Calculated properties

crystal; symmetry; method; result
WAl5; P6322; r2SCAN; "cell length a 4.869 Å; cell length c 8.832 Å"
intermetallic Ti5In; Cmmm; OFR2; DOS near E_F (about ±0.2 eV) 1.341 states/eV per atom